Calculated properties

When CsSrBiBr6 [P312] (-0.8% biaxial strain in the (11-20) plane) is calculated with GGA-PBEsol, the elastic strain energy is 0.147 meV atom⁻¹ and the mean biaxial stress (tension positive) is -0.068 GPa. We ran r²SCAN on Li₂Ba₂ZrS₅ [C2/m] ((001)-plane biaxial strain: +1%) and found that its elastic strain energy is 1.467 meV atom⁻¹ and its mean biaxial stress (tension positive) is 0.988 GPa. When ordered Sc₀.₅In₀.₅N [R3̄m] ((0001)-plane biaxial strain: +0.75%) is calculated with GGA-PBEsol, the elastic strain energy is 1.756 meV atom⁻¹ and the mean biaxial stress (tension positive) is 3.206 GPa. We ran PET-MAD-S 1.6 (machine-learned potential) on NbCoMo4 [Cmm2] (+2.4% biaxial strain in the (001) plane) and found that its elastic strain energy is 16.44 meV atom⁻¹ and its mean biaxial stress (tension positive) is 7.050 GPa. We ran r²SCAN+D3(BJ) on CdI2-type silicon disulfide (+1% [112̄0] uniaxial strain, lateral dimensions fixed) and found that its elastic strain energy is 1.189 meV atom⁻¹ and its uniaxial stress σ (positive in tension) is 2.076 GPa. When ordered In₀.₅Ga₀.₅Se [P3m1] (under +4.5% shear between [112̄0] and [0001]) is calculated with PET-OMat-S+D3(BJ) (machine-learned potential), the elastic strain energy is 1.559 meV atom⁻¹ and the stress in shear is 0.379 GPa. When In₂AlP₂As [P3m1] (-4.5% (0001) biaxial strain, out-of-plane dimension fixed) is calculated with PET-MAD-S 1.6 (machine-learned potential), the elastic strain energy is 54.92 meV atom⁻¹ and the mean biaxial stress (tension positive) is -8.745 GPa. We ran MACE-MPA-0 (machine-learned potential) on Tl2VF6 [Fm-3m] (+1.6% uniaxial strain along [111]) and found that its elastic strain energy is 0.206 meV atom⁻¹ and its uniaxial stress σ (positive in tension) is 0.170 GPa. When ordered Zr₀.₅Ti₀.₅PtSi [P4̄m2] ((001)-plane biaxial strain: -1.5%) is calculated with GGA-PBEsol, the elastic strain energy is 5.751 meV atom⁻¹ and the mean biaxial stress (tension positive) is -3.423 GPa. When D019 Fe₃Ga (uniaxial strain ε = -0.8% along [0001]) is calculated with HSE (remark: doubtful), the elastic strain energy is 0.625 meV atom⁻¹ and the uniaxial stress σ (positive in tension) is -2.264 GPa. When IrSnTe [P2₁/c] ((001)-plane biaxial strain: -1.5%) is calculated with r²SCAN (remark: doubtful: two programs disagree under PBEsol), the elastic strain energy is 8.835 meV atom⁻¹. When LiAlI4 [I-4] (-0.5% biaxial strain in the (100) plane) is calculated with r²SCAN, the elastic strain energy is 0.090 meV atom⁻¹ and the mean biaxial stress (tension positive) is -0.071 GPa.